First-principles data

At the r2SCAN meta-GGA level, triclinic Sm3Os2O10 in P-1 shows a μ_net without 4f moments of 0.00 μB per formula unit.
According to r2SCAN meta-GGA, orthorhombic La4CuN in Pmmn has a ħω_p (intraband, unscreened) of 2.58 eV, a lowest unscreened intraband plasma energy over electric-field directions of 2.25 eV, a ħω of the lowest plasmon of 10.47 eV, a quasi-static Q_LSPR (−ε_1/ε_2) at 633 nm of 0.24, a solar absorptance of an opaque sample of 43 % and a daylight transmission at 10 nm thickness of 35 %.